First-principles data

With rev-vdW-DF2//r2SCAN+rVV10, we obtain for the reaction Zr* + 4 F* + 2 Ga(NMe2)3(g) → Zr vacancy + ZrF2(NMe2)2(g) + 2 GaF(NMe2)2(g) at a top Zr atom (originally bonded to 6 F) on β-ZrF4(100) (1.54 nm² cell) (remark: r2SCAN+rVV10 missed its lab check on which materials etch) a total reaction energy per atom removed of 3.40 eV.

With rev-vdW-DF2//r2SCAN+rVV10, we obtain for the reaction Zn* + 2 F* + HNMe2(g) → Zn vacancy + ZnF(NMe2)(g) + HF(g) at a top Zn atom (originally bonded to 5 F) on (110) ZnF₂ (surface area of 1.65 nm² per cell) (remark: r2SCAN+rVV10 missed its lab check on which materials etch) a total reaction energy per atom removed of 3.61 eV.